Simulation summary

ordered Mg<sub>0.2</sub>Cd<sub>0.2</sub>Zn<sub>0.6</sub>Te (space group Imm2) / LDA / calculated minimum direct band gap 1.229 eV